DFT results

- Bi2PdO4 (P4/ncc): r²SCAN mean Bader atomic volume of bismuth 21.7 Å3, mean Bader atomic volume of palladium 14.9 Å3, mean Bader atomic volume of oxygen 13.2 Å3
- CaNi4Al8 (I4/mmm): r²SCAN mean Bader atomic volume of calcium 12.4 Å3, mean Bader atomic volume of nickel 20.6 Å3, mean Bader atomic volume of aluminum 11.3 Å3
- LaMg2Al (F-43m): r²SCAN mean Bader atomic volume of lanthanum 27.6 Å3, mean Bader atomic volume of magnesium 14.7 Å3, mean Bader atomic volume of aluminum 40.1 Å3
- MoPt9In2 (P4/mmm): r²SCAN mean Bader atomic volume of molybdenum 12.1 Å3, mean Bader atomic volume of platinum 16.9 Å3, mean Bader atomic volume of indium 12.9 Å3
- Ni2Si3 (P6_3/mmc): r²SCAN mean Bader atomic volume of nickel 13.0 Å3, mean Bader atomic volume of silicon 12.7 Å3
- Fe5Co6Ga (Immm): r²SCAN mean Bader atomic volume of iron 10.8 Å3, mean Bader atomic volume of cobalt 11.9 Å3, mean Bader atomic volume of gallium 12.1 Å3
- Zr3PN6 (Cmc2_1): r²SCAN mean Bader atomic volume of zirconium 10.6 Å3, mean Bader atomic volume of phosphorus 3.6 Å3, mean Bader atomic volume of nitrogen 13.4 Å3
- Fe7Ga12 (P-1): r²SCAN mean Bader atomic volume of iron 12.5 Å3, mean Bader atomic volume of gallium 14.9 Å3
- Rb2Ni2PtS4 (Fmmm): r²SCAN mean Bader atomic volume of rubidium 27.4 Å3, mean Bader atomic volume of nickel 13.4 Å3, mean Bader atomic volume of platinum 22.0 Å3, mean Bader atomic volume of sulfur 26.3 Å3
- K3BP2 (C2/c): r²SCAN+rVV10 mean Bader atomic volume of potassium 22.9 Å3, mean Bader atomic volume of boron 18.7 Å3, mean Bader atomic volume of phosphorus 40.6 Å3
- BaCu2Zn5 (Immm): r²SCAN mean Bader atomic volume of barium 26.1 Å3, mean Bader atomic volume of copper 16.4 Å3, mean Bader atomic volume of zinc 17.7 Å3
- Eu(BF4)2 (C2/m): r²SCAN mean Bader atomic volume of europium 18.4 Å3, mean Bader atomic volume of boron 1.0 Å3, mean Bader atomic volume of fluorine 13.3 Å3
- BaZn2P2 (Pnma): r²SCAN mean Bader atomic volume of barium 25.2 Å3, mean Bader atomic volume of zinc 14.3 Å3, mean Bader atomic volume of phosphorus 26.0 Å3
- C12H10Cl2CsN2O4 (P-1): r²SCAN+rVV10 mean Bader atomic volume of cesium 35.2 Å3, mean Bader atomic volume of carbon 8.2 Å3, mean Bader atomic volume of oxygen 17.3 Å3, mean Bader atomic volume of nitrogen 21.9 Å3, mean Bader atomic volume of hydrogen 6.2 Å3, mean Bader atomic volume of chlorine 27.5 Å3
- Nb12RhAu3 (Pmmm): r²SCAN mean Bader atomic volume of niobium 16.0 Å3, mean Bader atomic volume of rhodium 21.2 Å3, mean Bader atomic volume of gold 22.8 Å3
- Sc2Pt4ZnSi3 (P-4m2): r²SCAN mean Bader atomic volume of scandium 11.5 Å3, mean Bader atomic volume of platinum 23.5 Å3, mean Bader atomic volume of zinc 11.9 Å3, mean Bader atomic volume of silicon 11.7 Å3
- Ag3AuTe2 (Ibam): r²SCAN+rVV10 mean Bader atomic volume of silver 20.7 Å3, mean Bader atomic volume of gold 25.0 Å3, mean Bader atomic volume of tellurium 30.0 Å3
- BiFeO3 (R-3c): r²SCAN+U mean Bader atomic volume of bismuth 16.9 Å3, mean Bader atomic volume of iron 7.3 Å3, mean Bader atomic volume of oxygen 11.9 Å3
- Ni7Ga2Ge2 (P-6m2): r²SCAN mean Bader atomic volume of nickel 11.5 Å3, mean Bader atomic volume of gallium 12.7 Å3, mean Bader atomic volume of germanium 13.5 Å3
- Na3Ca2MoO6 (C2/m): r²SCAN+U mean Bader atomic volume of sodium 8.3 Å3, mean Bader atomic volume of calcium 11.4 Å3, mean Bader atomic volume of molybdenum 9.6 Å3, mean Bader atomic volume of oxygen 15.7 Å3
- C7H7NO4 (Pna2_1): r²SCAN+rVV10 mean Bader atomic volume of carbon 9.4 Å3, mean Bader atomic volume of hydrogen 5.7 Å3, mean Bader atomic volume of oxygen 15.3 Å3, mean Bader atomic volume of nitrogen 7.4 Å3
- full-Heusler Rh2MnSb (Fm-3m): r²SCAN mean Bader atomic volume of rhodium 17.1 Å3, mean Bader atomic volume of manganese 10.7 Å3, mean Bader atomic volume of antimony 17.1 Å3
- Ti3Ir2Si3 (Cmcm): r²SCAN mean Bader atomic volume of titanium 10.6 Å3, mean Bader atomic volume of iridium 22.3 Å3, mean Bader atomic volume of silicon 14.1 Å3
- Cs3NaIn2Br6 (C2/m): r²SCAN+rVV10 mean Bader atomic volume of cesium 39.7 Å3, mean Bader atomic volume of sodium 10.6 Å3, mean Bader atomic volume of indium 32.9 Å3, mean Bader atomic volume of bromine 44.2 Å3
- Sr2Zn4AlGe3 (P-4m2): r²SCAN mean Bader atomic volume of strontium 18.8 Å3, mean Bader atomic volume of zinc 18.0 Å3, mean Bader atomic volume of aluminum 16.8 Å3, mean Bader atomic volume of germanium 24.9 Å3
- hcp Er: r²SCAN mean Bader atomic volume of erbium 31.0 Å3
- AcBiPa2O8 (Pmmm): r²SCAN mean Bader atomic volume of bismuth 16.9 Å3, mean Bader atomic volume of actinium 19.8 Å3, mean Bader atomic volume of protactinium 15.4 Å3, mean Bader atomic volume of oxygen 12.9 Å3
- Sc2RuCuGa4 (Amm2): r²SCAN mean Bader atomic volume of scandium 11.5 Å3, mean Bader atomic volume of ruthenium 21.3 Å3, mean Bader atomic volume of copper 16.1 Å3, mean Bader atomic volume of gallium 17.4 Å3
- MgTiCoIr (F-43m): r²SCAN mean Bader atomic volume of magnesium 4.8 Å3, mean Bader atomic volume of titanium 9.4 Å3, mean Bader atomic volume of cobalt 15.8 Å3, mean Bader atomic volume of iridium 25.9 Å3
- K5MnCl8 (Cmmm): r²SCAN+U+rVV10 mean Bader atomic volume of potassium 21.3 Å3, mean Bader atomic volume of manganese 9.7 Å3, mean Bader atomic volume of chlorine 34.6 Å3
- Ca3Sn2Si4O14 (C2/c): r²SCAN mean Bader atomic volume of calcium 12.7 Å3, mean Bader atomic volume of tin 14.9 Å3, mean Bader atomic volume of silicon 2.8 Å3, mean Bader atomic volume of oxygen 15.7 Å3
- CeZnTl (P6_3/mmc): r²SCAN mean Bader atomic volume of cerium 23.6 Å3, mean Bader atomic volume of zinc 20.5 Å3, mean Bader atomic volume of thallium 31.4 Å3